Within DFT-r2SCAN, an O atom (bonded to 1 In, 1 Ga and 2 Zn; 3.16 Å from the defect) at an O vacancy with two H 3.6 and 3.9 Å away (charge +2; as one H on metal and a hydroxyl; the missing O was bonded to 1 In and 3 Zn; the metals nearest to the vacant site are Zn at 1.7 Å, Zn at 2.2 Å, Zn at 2.2 Å, In at 2.5 Å and Zn at 3.0 Å) in amorphous In-Ga-Zn-O (In:Ga:Zn = 2:1:3) (remark: such values missed their lab check; a learned potential made the glass) is found to have a ¹⁷O C_Q of 2.09 MHz and a η (EFG) of 0.36.
Within DFT-r2SCAN, a S_{O}-Zr_{Si} pair in α-quartz silicon(IV) oxide (net spin 1 μB at charge +1 and 0 μB at charge 0) (remark: it has rearranged away from the named sites) is found to have a configuration-coordinate difference ΔQ between the q = +1 and q = 0 equilibrium geometries of 8.40 amu^½ Å and a largest single-atom relaxation between charge states +1 and 0 of 0.72 Å.
Within DFT-PBEsol, the band of the Ti-Cl stretch of Cl bonded to Ti (mixed with the symmetric Ru-Ti stretch of Ti bonded to Cl and three Ru; one mode per cell) at the reacting site after the step TiCl2* → TiCl* + Cl* (earlier: TiCl4 dissociates at its bond to Cl, then the fragment gives Cl to the face) on bare Ru(0001) surface (1.0 nm² cell) (remark: not checked against measurements; the product may have lower forms) is found to have an IR intensity per cell with the field normal to the surface of 59 km/mol.
Within DFT-HSE06, substitutional tungsten (W_Ga) with additional hydrogen near the a-SiO2/a-InGaZnO4 heterointerface (0.3 Å into the amorphous InGaZnO4 from interface 1) (remark: one site in one model; the passivant doesn't stay bonded at the defect; includes a wider rearrangement of the stack; not checked against measurements) is found to have a binding energy of H relative to a free H atom (positive if bound), charge state +1 before and after binding of 2.23 eV.
An O atom (bonded to 1 Ga and 2 Zn; 3.02 Å from the defect) at interstitial H (charge -1; as a hydroxyl; nearest metals Zn at 2.3 Å, Zn at 2.4 Å, Zn at 2.6 Å, Zn at 2.7 Å and Ga at 3.0 Å) in amorphous Ga-Zn mixed oxide with a molar Ga-to-Zn ratio of 1:2 was studied in DFT-r2SCAN (remark: not checked against measurements; a learned potential made the glass; metals trap two of the electrons, and in HSE06 such forms are almost never as stable as charge +1; includes a lasting rearrangement of the glass; without the cell's charged background, about 0.2 eV higher per unit of positive charge; with the core hole its sign may differ), where its initial-state O 1s binding energy relative to the average for oxygen in the defect-free film equals -0.11 eV and its change in the atom's initial-state O 1s binding energy on introducing the defect equals 0.18 eV.
Within r2SCAN+rVV10, a bilayer of GaSe-type Ga2SSe (S-Ga-Ga-Se from the bottom) on GaSe in AbbA CaaC stacking (sites lettered from the bottom, anions in capitals, strained to a common lattice) (remark: not checked against measurements) is found to have an E_VBM − E_vac (top-side vacuum, k at 0.14 of Γ→K) of -5.674 eV, a fraction of the VBM probability density in layer 1 from the bottom of 62 %, a fraction of the VBM probability density in layer 2 from the bottom of 38 %, a M-point conduction-band minimum (CBM) measured from the upper-surface vacuum level of -3.658 eV, a proportion of the conduction-band-edge state localised in layer 1 from the bottom of 12 % and a proportion of the conduction-band-edge state localised in layer 2 from the bottom of 88 %.
Cleavage on the (100) plane of NiSi in Pnma (MnP-type structure, axes b < a < c, cut between atomic planes 0.73 Å apart, with Si outermost on both sides) was studied in RPBE on rescaled r2SCAN geometries (remark: not checked against measurements; may depend on the slab's thickness), where its Griffith work of fracture after relaxation in a 1×1 in-plane cell (both fracture surfaces together) equals 3.81 J m⁻².
Mo on Mg's site in MgZn3Se4 in P-43m (an ordered alloy) was studied in DD-RSH-CAM, where its spectral width of the emission at T = 300 K (h⁺ capture, initial q = 0) equals 0.38 eV.